DFT results

At the r²SCAN level, an O atom (bonded to 1 In and 2 Zn; 3.22 Å from the defect) at an O vacancy (charge 0; the missing O was bonded to 2 In and 1 Ga; nearest metals In at 1.7 Å, Ga at 1.7 Å, In at 1.8 Å, Zn at 3.4 Å and In at 3.8 Å) in amorphous InGaZnO4 of low density (4.75 g/cm³) (remark: such values missed their lab check; a learned potential made the glass) shows a C_Q(¹⁷O) of 4.31 MHz and a ηQ of 0.38.
According to rev-vdW-DF2//r2SCAN+rVV10, the reaction GeH4 → GeH3* + H* (dissociative adsorption) on W(110) clean surface (1.13 nm² cell) (remark: not checked against measurements; other bonds change too) has a ΔE_rxn from the separated reactants to the product of -4.18 eV.